Calculated properties

According to DFT (r2SCAN), Rh1 Sc2 [Fddd, #70] has a ΔE_f of -0.69 eV per atom.

According to r2SCAN+U, Ca2CrTiO6 [P21/c] has a ΔE_f of -3.05 eV per atom.

According to DFT (r2SCAN), Ag1 Al1 Ca2 [P4/mmm, #123] has a ΔE_f of -0.23 eV per atom.

According to DFT (r2SCAN), Au7 In2 Sr2 [C2/m, #12] has a ΔE_f of -0.51 eV per atom.

At the DFT (r2SCAN) level, Ag2 F6 K1 [P4/mmm, #123] shows a ΔE_f of -1.69 eV per atom.

According to DFT (r2SCAN), Eu2 H4 Pt1 [I4/mmm, #139] has a ΔE_f of -0.75 eV per atom.

According to DFT (r2SCAN), Ba2Pd3Ag [R-3m] has a ΔE_f of -0.52 eV per atom.

According to DFT (r2SCAN), La3 Tl5 [Cmcm, #63] has a ΔE_f of -0.54 eV per atom.

According to DFT (r2SCAN), Al1 Si1 Sr1 Zn2 [Imm2, #44] has a ΔE_f of -0.36 eV per atom.

According to DFT (r2SCAN), Ni1 Pd2 Zr1 [P4/mmm, #123] has a ΔE_f of -0.64 eV per atom.

According to DFT (r2SCAN), Al1 Nb2 Ta8 [P-1, #2] has a ΔE_f of -0.05 eV per atom.

At the DFT (r2SCAN) level, As1 Ho1 O1 [Imm2, #44] shows a ΔE_f of -2.59 eV per atom.